Simulation summary

perovskite SrTiO3/SrHfO3 (110) superlattice, 1/1 cation-layer stacking, stress-free; LDA (remark: not checked against measurements); ΔE_f w.r.t. 0.5 SrTiO3 + 0.5 SrHfO3 (both perovskite): 100.6 meV per formula unit
hydroxylated α-cristobalite SiO2(101) (single silanols, 4.9 OH/nm²), Br atom (in Br3Hf; bonded to Hf; accepting an H bond from O; one of 3 alike) of the adsorbed product of the step O-H* + HfBr4 → O-HfBr3* + HBr, 0.61 nm⁻² coverage; r²SCAN on r²SCAN+rVV10 geometries (remark: the product may have lower forms); initial-state Bader charge of Br (no core hole): -0.59 e; final-state partial charge on Br from Bader analysis, including the charge of the core hole: 0.11 e; Bader electron gain ΔN of the adsorbate in response to core ionization (overestimates the transferred charge): 0.15; highest minus lowest initial-state Br 3d5/2 core-level shift (CLS) among like atoms: 0.43 eV
capacitor at V = 0 (film: wurtzite Ga0.67Sc0.33N (0001), both electrodes: TaN (111) with Ta termination), 8 cation planes thick, ordered alloy with zigzag chains of the rarer cation, rock-salt TaN strained to fit the film, single domain, planes counted from the interface that the polarization points away from; r²SCAN+rVV10 (remark: not checked against measurements; the electrode is strained by up to 6.5%; an interface reacted); average cation Bader charge in cation layer 1: 0.84 e; average cation Bader charge in cation layer 2: 1.70 e; average cation Bader charge in cation layer 3: 1.70 e; average cation Bader charge in cation layer 4: 1.70 e; average cation Bader charge in cation layer 5: 1.70 e; average cation Bader charge in cation layer 6: 1.68 e
amorphous HfO2 surface with F at an areal density of 6.7 atoms/nm², C atom (in C2H3O2; bonded to 2 O and C) of reacted acetic acid (split into C2H3O2 (on Hf) and H (on O)), 0.84 nm⁻² coverage; PBEsol ΔSCF on r²SCAN+rVV10 geometries (remark: not checked against measurements; one small patch, and a learned potential made the glass; the surface is metastable, as it has a lower form; other products may be lower; less sure, as electrons probably drifted into a level that the hole pulls down); ΔE_B(C 1s) relative to C coordinated by 2 O and one C in AcOH gas: -0.61 eV
gas-phase reaction HfCp2(OtBu)2 → HfCp2(OH)(OtBu) + Me2C=CH2; transition-state theory on r²SCAN-D4//PBE0-D3(BJ) (remark: not checked against measurements); lg(k∞/s⁻¹) at T = 200 °C: -11.9; lg(k∞/s⁻¹) at T = 300 °C: -7.4; lg(k∞/s⁻¹) at T = 400 °C: -4.3
tetramethylethylenediamine adsorbed on bare Cu(111), coverage 0.67 per nm², intact; vdW-DF2 (remark: the same calculation in r2SCAN+rVV10 missed its lab check); binding energy to the surface (negative if bound): -0.81 eV
gas-phase dissociation InMe2(NH2) → InMe2 + NH2; B2GP-PLYP-D3(BJ)//ωB97X-D3(BJ) (remark: not checked against measurements); ΔE_diss(0 K): 3.25 eV
InGaZnO4 in the amorphous state, O atom (neighbours Ga at 1.95 Å (which has 5 O), Zn at 2.01 Å (5 O), Zn at 2.06 Å (3 O), Zn at 2.07 Å (4 O), In at 2.42 Å (6 O); 2.46 Å from the defect) at an O vacancy holding two H (charge +1; as two H on metals; the missing O was bonded to 1 Ga and 3 Zn; nearest metals Zn at 1.8 Å, Zn at 1.9 Å, Zn at 2.6 Å, Ga at 3.1 Å and In at 3.4 Å); LAK on r²SCAN geometries (remark: a learned potential made the glass; the structure isn't a minimum in HSE06; this form is never the stable one in HSE06); s contribution to the local spin moment in the PAW sphere: 0.004 electrons; n_p↑ − n_p↓ within the atomic PAW sphere: 0.110 electrons